Computed values

silver silicide (Ag6Si) in P4/mmm, #123
functional: DFT (PBEsol)
cell volume per atom: 17.1 Å3/atom